| Formula | Space group | System | Theory | Remark | Result |
|---|---|---|---|---|---|
| KCO$_{2}$H | No. 63 | - | DFT (PBEsol) | - | onset of strong absorption (10 per μm) 5.574 eV; reflectance at 589 nm 5.560 %; refractive index at 589 nm 1.617; extinction coefficient at 589 nm 0.000; refractive index at 193 nm 1.475; extinction coefficient at 193 nm 0.681 |
| MgPbSe$_{2}$ | No. 59 | - | rev-vdW-DF2 | doubtful | onset of strong absorption (10 per μm) 1.541 eV; extinction coefficient at 589 nm 1.497 |
| S$_{5}$V$_{2}$ | No. 59 | - | HSE06+D3 | - | onset of strong absorption (10 per μm) 1.721 eV; reflectance at 589 nm 31.90 %; refractive index at 589 nm 2.877; extinction coefficient at 589 nm 1.367; refractive index at 193 nm 1.336; extinction coefficient at 193 nm 1.589 |
| N$_{6}$Zn | No. 5 | 4 GPa | vdW-DF2 | - | onset of strong absorption (10 per μm) 3.567 eV; reflectance at 589 nm 15.84 %; refractive index at 589 nm 2.322; extinction coefficient at 589 nm 0.000; refractive index at 193 nm 0.758; extinction coefficient at 193 nm 1.853 |